DFT results

compound  symmetry  case  measured  method  result
CdCl₂  P-3m1  -  CdCl2 (R-3m): refractive index = 1.85 (at 589 nm, middle principal value)  PBE+D3(BJ)  lowest optical phonon at the zone centre (negative if imaginary) 130.4 cm⁻¹; mean electronic relative permittivity 3.501; long-wavelength refractive index (mean over directions) 1.871; birefringence (extraordinary less ordinary index) -0.163
ZrCl  -  free-standing 2D crystal  -  DFT (LDA)  lowest optical phonon at the zone centre (negative if imaginary) 78.83 cm⁻¹
TiZn₂Ge  P4/mmm  -  -  SevenNet-0 (machine-learned potential)  lowest optical phonon at the zone centre (negative if imaginary) 76.33 cm⁻¹
wurtzite CdS  P63mc  -  -  PET-OMat-S (machine-learned potential)  lowest optical phonon at the zone centre (negative if imaginary) 44.14 cm⁻¹
WNb₃  P4/mmm  (100) in-plane biaxial strain of +0.8%  -  PET-OMat-S (machine-learned potential)  lowest optical phonon at the zone centre (negative if imaginary) 130.4 cm⁻¹
BN  F-43m  +3% [111] uniaxial strain, lateral dimensions fixed  -  DFT (LDA)  lowest optical phonon at the zone centre (negative if imaginary) 981.8 cm⁻¹
rock-salt SrS  Fm-3m  +2% uniaxial strain along [001]  -  DFT (r2SCAN)  lowest optical phonon at the zone centre (negative if imaginary) 156.0 cm⁻¹
NbSe₂  R-3m  at the lattice parameters of NbS₂  -  r2SCAN+rVV10  lowest optical phonon at the zone centre (negative if imaginary) 159.4 cm⁻¹
KLiTe  P4/nmm  (001) in-plane biaxial strain of +2%  -  DFT-PBE  lowest optical phonon at the zone centre (negative if imaginary) 68.06 cm⁻¹
2H-AlN  -  (0001) in-plane biaxial strain of +1%  unstrained AlN (P63mc): electronic permittivity = 4.6  DFT (r2SCAN)  lowest optical phonon at the zone centre (negative if imaginary) 252.8 cm⁻¹; mean electronic relative permittivity 4.224
FeCoNi  Imm2  -  -  PET-OMat-S (machine-learned potential)  lowest optical phonon at the zone centre (negative if imaginary) 144.7 cm⁻¹
MgCd2S2Se  P3m1  -  -  MACE-MPA-0 (machine-learned potential)  lowest optical phonon at the zone centre (negative if imaginary) 29.41 cm⁻¹